Simulation summary

D019 trititanium aluminide, (10-10) facet, 9.9 Å thick film | LAK | work function 3.50 eV